Simulation summary

PBEsol run on Rb3OI [P6_3/mmc, #194], neutral vacancy on the oxygen sublattice (V_O), 30 atoms per supercell (remark: doubtful: the moment doesn't fit the electron count, so bands are partly filled on this k-mesh) finished: calculated maximum bandgap in the neighbourhood of the Fermi energy = 0.616 eV, calculated electronic gap between occupied and empty levels = 0.000 eV
HSE06 run on (010) Ba2Se3 surface [Cmc2_1, #36], film 8.8 angstroms in thickness (remark: doubtful: it includes the strain energy of another functional's geometry) finished: surface formation energy = 0.3 J m-2